First-principles data

Crystal, Space group, Case, Theory, Remark, Result
dissociation of adsorbed CH3 into adsorbed CH2 and H on the Al/Ru-terminated RuAl(110) surface, -, -, r²SCAN+rVV10//rev-vdW-DF2, not checked against measurements; the slab's lower magnetic state isn't used, ΔE_rxn (species adsorbed separately) -0.37 eV
"orthorhombic antipolar HfO2 (space group No. 61, Pbca) containing erbium on 6.25% of its cation sites and charge-balancing oxygen vacancies on 1.56% of its O sites", -, "clamped to the polar phase's (001) plane at -2% biaxial strain, in its own lowest orientation, one quasi-random Hf30Er2O63 cell", r²SCAN, not checked against measurements, energy above the polar Pca2_1 film -39.5 meV per formula unit
α-cristobalite SiO2(101) surface with 4.9 single silanol groups per nm², -, "band of the antisymmetric Hf-Cl stretch of Cl bonded to Hf (mixed with the skeletal bend at Si bonded to four O; 2 modes per cell) at the reacting site after the step Si-O-H* + HfCl4 → Si-O-HfCl3* + HCl (earlier: SiCl4 binds at O-H and loses Cl as HCl, then H2O replaces the grafted group's Cl with OH, releasing HCl (three times)), 1.6 nm² cell", r²SCAN+rVV10, the product may have lower forms, "average bond length for the stretching mode 2.382 angstrom; k∥ (Cartesian, interatomic, along the bond) 11.0 eV/Å²"
hafnium(IV) oxide (HfO2), #14, "(101) cleavage, baddeleyite structure, axes a < b < c, β = 100°, cut between atomic planes 1.10 Å apart, with O outermost on both sides", HSE06 on r²SCAN geometries, not checked against measurements, work of cleavage into two relaxed (1×1) surfaces 3.40 J m-2
β-Ga2O3, C2/m, "S on O's site next to a vacancy of O, on the O site with 3 Ga neighbours at a mean 1.91 Å and the O site with 3 Ga neighbours at a mean 1.91 Å, net spin 1 μB at charge +1 and 0 μB at charge 0, in a metastable form at charge 0", r²SCAN, one charge is never the lowest (negative U); the host also self-traps holes; such values missed their lab check, luminescence band width at 0 K for capture of a hole by the defect with charge 0 0.48 eV
Mo3Al, #223, "Ni_Al, rich limits set by the pure elements or spontaneous vacancies, ignoring other compounds", optB86b-vdW on r²SCAN geometries, not checked against measurements, heat of solution of bulk nickel at the Mo-rich limit 0.16 eV; heat of solution of bulk nickel at the Al-rich limit 1.07 eV
hafnium metal (Hf), #194, Pd hopping between interstitial positions, RPBE on r²SCAN geometries, the same calculation in r2SCAN missed its lab check, energy of the highest transition state relative to the substitutional impurity 2.31 eV
rock-salt magnesium monoxide, -, "Al_i, charge +1, no free-carrier scattering", r²SCAN + T-matrix and Boltzmann transport, this method missed its lab check on dopants that give free carriers; the defect's scattering is probably a little low, critical defect density nc for a 10% loss of lattice thermal conductivity (LTC) at room temperature 9.9e+18 cm^-3; critical defect density nc for a 50% loss of lattice thermal conductivity (LTC) at room temperature 1.4e+20 cm^-3
interstitial-type C defect near the boundary of non-crystalline Al2O3 on non-crystalline InGaZn4O7, -, "1.8 Å into the amorphous InGaZn4O7 from interface 1, bonded to 3 O at charge +4, bonded to 1 O + 2 Zn at charge 0", HISS, one site in one model; shallow levels aren't counted; its depth differs with its charge, stable charge state q at EF = EV (amorphous InGaZn4O7) 4 e; equilibrium charge state at EF = EC in a-InGaZn4O7 2 e
m-zirconium(IV) oxide, -, "Ba_Zr, net spin 0 μB at charge 0 and 1 μB at charge -1", r²SCAN, one charge is never the lowest (negative U); this method missed its lab check, E(0/-1) - E_VBM 0.80 eV; E_CBM - E(0/-1) 3.36 eV
wurtzite gallium mononitride, #186, "Fe_Ga-In_Ga pair, net spin 5 μB at charge 0 and 4 μB at charge -1, in a metastable form at charge -1", HSE, "such barriers missed their lab check, and real ones can be far lower", "ΔEb for electron capture, q = 0 (classical, from potential energy curves along the configuration coordinate) 0.00 eV; Marcus-theory energy barrier to electron capture, initial charge 0 0.00 eV; hole capture barrier Eb (classical, CCD, initial charge state q = -1) 2.24 eV; Marcus barrier height for hole trapping at the defect with charge -1 2.26 eV"
"In-Ga-Zn oxide (amorphous, 1:1:4 metal atomic ratio)", -, "Zn atom (bonded to 5 O; 3.80 Å from the defect) at interstitial H (charge -1; as a hydroxyl; nearest metals Zn at 2.5 Å, Zn at 2.7 Å, Zn at 2.8 Å, Zn at 2.8 Å and Ga at 3.0 Å)", HSE06 on r²SCAN geometries, "such values missed their lab check; a learned potential made the glass; metals trap two of the electrons, and in HSE06 such forms are almost never as stable as charge +1", C_Q (e²qQ/h) of ⁶⁷Zn 27.3 MHz
the gas-phase oxidative addition RhH(CO)3 + HBr → RhH2Br(CO)3, -, -, ωB97M-V//ωB97X-D3(BJ), this method missed its lab check on activation energies, "Δ‡H at 298 K (singlet PES, referenced to separated reactants) 14.6 kJ mol⁻¹"
monoclinic (P21/c) HfO2 with uncompensated vacancies on 1.56% of the O sites, -, "clamped to the polar phase's (001) plane at 0% biaxial strain, in its own lowest orientation, Hf32O63 cell", r²SCAN+rVV10, not checked against measurements, energy above the polar Pca2_1 film -33.7 meV per formula unit
Sn substituted at the Nb position in non-crystalline NbN, -, mean over sites, RPBE on r²SCAN geometries, not checked against measurements; a learned potential made the glass; some hops differ from the host atom's; sites were chosen for an easy hop of the host's atom, "Eb(solute–V_Nb), neighbouring pair, positive for attraction 0.33 eV; Ea(vacancy hop) − Ea(Nb self-hop), from barrier difference minus vacancy binding -1.34 eV"
interfacial S at coincident Ru(0001)/w-AlN(000-1) (N-terminated), -, "substituting on the most compressed Ru site, one solute atom per 0.76 nm², matched at 4:3 surface cells, rotated by 30°, AlN strained by 0.5% and 0.5%", r²SCAN, "not checked against measurements; an idealized interface, with no sites tried inside the AlN", energy change on moving the solute from a substitutional site in bulk Ru to the segregation site -0.14 eV
"In-Ga-Zn oxide (amorphous, 3:1:2 metal atomic ratio)", -, "In atom (bonded to 6 O; 2.79 Å from the defect) at interstitial H (charge -1; as a hydroxyl; nearest metals Ga at 2.3 Å, In at 2.6 Å, In at 2.8 Å, In at 2.8 Å and Ga at 3.0 Å)", r²SCAN, "not checked against measurements; a learned potential made the glass; it may ionize in a larger cell; metals trap two of the electrons, and in HSE06 such forms are almost never as stable as charge +1; without the cell's charged background, about 0.2 eV higher per unit of positive charge; with the core hole its sign may differ", initial-state ΔBE(In 1s) vs. the In mean in the defect-free film 0.34 eV; initial-state chemical shift of the In 1s XPS binding energy from the same atom's defect-free value 0.28 eV
4H-carborundum, -, "Mg_Si-Si_C pair, 4H polytype, charge -1, C3v symmetry, atom: the defect's Mg, with 4 C and 4 Si as neighbours", r²SCAN, -, Einstein frequency along the stiffest axis (all other atoms fixed) 449 cm^-1; Einstein wavenumber along the intermediate principal axis (all other atoms fixed) 447 cm^-1; Einstein-oscillator wavenumber ν̃_E for one atom vibrating along its axis of smallest force constant in an otherwise rigid lattice 383 cm^-1
intermediate complex in the ligand exchange NiCl2 + AlI3 → NiClI + AlClI2 in the gas phase, -, "triplet, with both the old and the new bonds", ωB97X-D3(BJ) (ωB97X-V for some structures), -, "entropy with respect to the infinitely separated reactants (298 K, 1 bar) -150.3 J/(mol K)"
ordered Hf0.5Zr0.5O2, #7, "Al_Zr-W_Hf pair, polar orthorhombic phase, Hf and Zr in alternate (001) planes, charge -1, spin 1, about C1 symmetry, nucleus: Al with 6 O at 1.89 to 2.08 Å, part of the defect, 3.19 Å from the atom with the most spin", HSE, -, e²qQ/h of ²⁷Al 2.54 MHz; ηQ 0.59; ∫(ρ↑ − ρ↓) dV over the atom's Voronoi cell 0.005 electrons; PAW-sphere s spin population of the atom 0.002 electrons; p-projected spin magnetization within the atom's PAW sphere 0.001 electrons
RhSi, Pnma, "Ge migration by the vacancy mechanism, on Si's site, paired with a vacancy of Si, axes b < a < c", r²SCAN, -, Bader charge on Ge in the most stable configuration 0.39 e; magnetic moment of the germanium atom in the minimum-energy configuration 0 Bohr magnetons; defect relaxation volume in the ground state -1.5 Å3; shortest Ge-Rh distance in the lowest-energy state 2.45 angstrom; shortest Ge-Si distance in the lowest-energy state 2.64 angstrom
bare hexagonal La2O3(0001), -, "band of the La-O stretch of O bonded to La and Mo (mixed with the antisymmetric La-O stretch of O bonded to three La and Mo; the lower in wavenumber of 2 such; 2 modes per cell) at the reacting site after the step MoO2Cl2 → MoO2Cl* + Cl*, 1.2 nm² cell", rev-vdW-DF2, not checked against measurements; the product may have lower forms, infrared band strength per cell for out-of-plane polarisation 4.7 km/mol
the reaction Rh(CH2CHCH2)(CO)2* → Rh(CO)2* + CH2CHCH2* on Rh(111) precovered with 7.9 CO per nm², -, 1.01 nm² cell, rev-vdW-DF2, "the barrier may be too high, as the path starts above the reactants' lowest state; the layer rearranges into a higher form than its reference, and a lower one may exist; a lower path may have been missed", "d(Rh–C) at the transition state for the bond being cleaved 3.95 angstrom; abs(ν_imag) at the TS, rigid slab 44 cm^-1; Bader charge on the adsorbate in the transition state (net) 0.44 e; ZPE correction to the forward barrier -0.11 eV"
"hexagonal SiC (4H, P6₃mc) with 1.3×10²¹ Se atoms/cm³ occupying 2.78% of the Si positions", -, "periodic array of neutral dopants, site beside 4 C (quasi-cubic), at the undoped r2SCAN lattice, site symmetry 3m, no spin-orbit coupling", r²SCAN, "not checked against measurements; another form is close in energy, and other methods may prefer it; other states lie between the host-like edges", calculated doping-induced band gap change between the host-like band edges -0.052 eV
an adlayer of atomic B on Ir(100), -, 1.19 nm² cell, optB88-vdW//rev-vdW-DF2, -, "ΔEf per adsorbate at 0.8 nm^-2 vs. BH3(g) and H2(g), mean -2.25 eV; ΔEf per adsorbate at 2.5 nm^-2 vs. BH3(g) and H2(g), mean -2.24 eV; ΔEf per adsorbate at 5.0 nm^-2 vs. BH3(g) and H2(g), mean -2.23 eV; ΔEf per adsorbate at 7.6 nm^-2 vs. BH3(g) and H2(g), mean -2.11 eV"
"N-site-doped AlN (P63mc, [Sb]/([Sb]+[N]) = 2.78%, N_Sb = 1.3×10²¹ cm⁻³)", -, "periodic array of neutral dopants, at the undoped r2SCAN lattice, no spin-orbit coupling", TASK on r²SCAN geometries, not checked against measurements, doping-induced shift of the lowest sublevel of the split valence band edge -0.172 eV; share of the valence-band-edge spectral weight in the lowest split level 84 %; doping shift ΔEv of the second-lowest-energy component of the split VB edge 1.501 eV; Bloch spectral weight of the second level of the split VBM in order of increasing energy 10 %
zinc-blende GaAs, F-43m, "Pd on Ga's site, net spin 2 μB at charge +1 and 3 μB at charge 0", HSE06 + one-dimensional multiphonon theory, "the spin is unsure; from an extrapolated curve; such values missed their lab check badly, and real capture can be far faster", "hole trapping cross-section at room temperature, direct multiphonon mechanism, trap charge 0 before capture 4.7e-14 cm²; hole trapping cross-section at 150 K, direct multiphonon mechanism, trap charge 0 before capture 7.7e-14 cm²; hole trapping cross-section at 450 K, direct multiphonon mechanism, trap charge 0 before capture 3.3e-14 cm²; Cp (300 K, direct multiphonon capture, defect charge q = 0 before capture) 7.2e-07 cm³/s; local Arrhenius activation energy of the cross-section for capturing a hole at charge 0, near 300 K -0.02 eV"
Mo(N(CH3)2)3(NH3)* ⟶ Mo(N(CH3)2)3(NH2)* + H* at the Mo/N-terminated β-phase Mo2N(001) surface, -, -, r²SCAN+rVV10//rev-vdW-DF2, "the same calculation in rev-vdW-DF2 missed its lab check; may include the slab's own magnetism; the barrier may be too low, as DFT didn't follow the whole path", energy barrier for the surface reaction from the adsorbed initial state 0.82 eV
Pca2_1 ZrO2 (001) slab in vacuum (6 cation layers), -, "polar axis c, 1×2 cell, with 2 × (OH⁻ added on the positive face and H⁺ added on the negative face), doped with 1 La for Zr and 1 interstitial H per 53 Å² cell, dopants in the middle layers", one-shot HSE06 on r²SCAN+rVV10 orbitals and geometries, not checked against measurements; sensitive to the arrangement of H; the k-mesh can miss a band edge, ionisation potential at the positive polar surface 7.57 eV; ionization potential of the negatively polarized surface 7.71 eV; electron affinity of the positive polar surface 2.39 eV; E_vac − E_CBM at the negative polar face 2.52 eV; calculated energy gap (counting any surface states) 5.18 eV
rutile germanium(IV) oxide, -, Pd_i, r²SCAN, the spin is unsure; a lower state may be missing, "number of unpaired electrons in the +4 charge state 0.0; number of unpaired electrons in the +3 charge state 1; number of unpaired electrons in the +2 charge state 0.0; number of unpaired electrons in the +1 charge state 1; number of unpaired electrons in the 0 charge state 0.0; local magnetic moment on the Pd atom in charge state +3, within its PAW sphere 0.57 Bohr magnetons"
Ge3≡Ge• dangling bond near the Al2O3/Ge(001) interface, -, "0.7 Å into the Ge from interface 1, the upper (001) face of Ge against Al2O3, total charge 0, reaction: Ge-H + H2O → Ge-OH + H2", r²SCAN+rVV10, "one path at one site in one model; an end point may not be fully relaxed; the climb out of an intermediate well exceeds this barrier; more than one step, with one saddle converged; not checked against measurements", reverse barrier 0.97 eV
Ti(cyclo[CCHCHCHCH])* → Ti* + cyclo[CCHCHCHCH]* on Si/Ti-terminated Ti5Si3(0001), -, -, rev-vdW-DF2, the saddle has no imaginary mode on a rigid slab, d(Ti–C) at the transition state for the bond being cleaved 3.96 angstrom; ZPE correction to the forward barrier -0.02 eV